Simulation summary

formula; symmetry; case; theory; remark; result
P4S9; P21/c; -1% uniaxial strain along [100]; r²SCAN+D4; doubtful; directional harmonic mean hole mass ⟨1/mh*⟩⁻¹ 3.075 m_e
AuSr2AsO6; C2/m; +0.75% biaxial strain in the (010) plane; mBJ; doubtful; directional harmonic mean hole mass ⟨1/mh*⟩⁻¹ 3.374 m_e
C4H9NO4Se; Pc; at 4.5 GPa; r²SCAN+D3(BJ)-ATM; -; directional harmonic mean hole mass ⟨1/mh*⟩⁻¹ 1.362 m_e
scandium(III) selenide; Pnma; -; r2SCAN; -; "directional harmonic mean hole mass ⟨1/mh*⟩⁻¹ 0.544 m_e; median ħω of optical transitions 3.754 eV"
C6H5I2N; P212121; -; r²SCAN+D3(BJ); -; directional harmonic mean hole mass ⟨1/mh*⟩⁻¹ 3.971 m_e
In2LaNaCl6; R3; -; TASK; doubtful; directional harmonic mean hole mass ⟨1/mh*⟩⁻¹ 4.643 m_e
C6H10Cl4N4Pt; P-1; at 1.5 GPa; HISS; doubtful; directional harmonic mean hole mass ⟨1/mh*⟩⁻¹ 3.498 m_e
Zn7S3Te4; R3m; -; PBEsol; doubtful: the gap is so narrow that the bands may be inverted; directional harmonic mean hole mass ⟨1/mh*⟩⁻¹ 0.215 m_e
C9H5N; P-1; -1.5% biaxial strain in the (010) plane; HSE06+D3(BJ); doubtful; directional harmonic mean hole mass ⟨1/mh*⟩⁻¹ 3.095 m_e
Cs2NaGaBr6; Fm-3m; on the lattice of Cs2NaInBr6; PBEsol; doubtful; directional harmonic mean hole mass ⟨1/mh*⟩⁻¹ 1.321 m_e
SrO2; C2/c; +0.75% shear strain between [010] and [001]; HSE06; doubtful: the differences between the cells may be largely numerical noise or rounding; directional harmonic mean hole mass ⟨1/mh*⟩⁻¹ 1.610 m_e
C6H8Al2O4; P-1; +1% uniaxial strain along [001]; HSE06+D3(BJ); doubtful; directional harmonic mean hole mass ⟨1/mh*⟩⁻¹ 1.158 m_e